{"formula": "α-gallium nitride", "case": "interstitial H complexed with a native N interstitial, charge +1, spin 1/2, about C1 symmetry, nucleus: Ga with 4 N at 1.90 to 1.94 Å, 1.92 Å from the atom with the most spin", "xc": "r2SCAN on HSE06 geometries", "remark": "the isotropic part lacks core polarization; in a test radical the isotropic part was over 25% off the all-electron value", "isotropic hf interaction constant a of ⁶⁹Ga [MHz]": -61.5, "⁶⁹Ga anisotropic hyperfine parameter b (A∥ = a + 2b) [MHz]": -2.12}